First-principles data

r2SCAN run on Zn2VN3 in Cmc21 finished: r2SCAN-BTE κl ∥ a at 300 K = 27.19 W/m·K, κ_lat,b (300 K, BTE, r2SCAN) = 27.05 W/m·K, lattice contribution to the c-axis thermal conductivity at 300 K from Boltzmann transport theory at the r2SCAN level = 28.70 W/m·K, cutoff MFP giving half of the total lattice thermal conductivity at 300 K by the BTE with the r2SCAN meta-GGA = 292.1 nm, directionally averaged lattice thermal conductivity κl at 300 K for a monoisotopic composition (Peierls–Boltzmann equation, r2SCAN) = 28.63 W/m·K, fractional four-phonon contribution to the inverse lifetime of heat-carrying phonons at 300 K from Boltzmann transport theory at the r2SCAN level = 6.0 %